Q: What does AM05 give for GaAlS3 (Cm) (remark: doubtful)?
A: The electron band mass is 0.60 m0.

Task: estimate the r2SCAN+rVV10 result for CdHgPCl (Pmm2) ((010)-plane biaxial strain: +2.4%).
Answer: electron band mass 0.21 m0

Task: estimate the DFT (PBE) result for Cs4ZrSnI12 (R-3m) (+0.75% biaxial strain in the (11-20) plane).
Answer: electron band mass 0.48 m0

Task: estimate the PBE+D3(BJ) result for Ga2TeSe (P3m1).
Answer: electron band mass 0.08 m0

Q: What does DFT (PBE) give for AlIn3P4 (P-43m)?
A: The electron band mass is 0.09 m0.

Task: estimate the DFT-LDA result for a 2D sheet of AgBiCl4 (+1% uniaxial strain along the shortest lattice vector).
Answer: electron band mass 0.52 m0

Q: What does DFT (PBEsol) give for Pb3HgS4 (P3m1)?
A: The electron band mass is 0.19 m0.

Task: estimate the DFT (PBEsol) result for NaYGe2O6 (P4/mmm).
Answer: electron band mass 0.22 m0